Calculated properties

We ran AM05 on substitutional zinc on the tin site (Zn_Sn) in calcium orthostannate (Pbam) (substituted fraction x = 1/4) (remark: doubtful: the moment doesn't fit the electron count, so bands are partly filled on this k-mesh) and found that its cell spin magnetic moment is 1.751 μB and its maximum site-projected spin moment is 0.258 μB.